Calculated properties

- rhombohedral LaAgO2 (R-3m): r²SCAN electron mass in the lightest direction 0.63 mₑ, electron mass in the heaviest direction 0.98 mₑ, electrons' distance to the next band at their edge 2.07 eV, electrons' least distance to the next band, among the states near their edge 1.94 eV, distance from the electrons' edge to the other spin's 0.00 eV, hole mass in the lightest direction 3.30 mₑ